## tantalum tetratelluride (P4/mcc, No. 124), applied [110]–[001] shear of +2.25%
PET-OMat-S (machine-learned potential) results
remark: without LO-TO splitting
highest Γ-point phonon frequency: 177 cm-1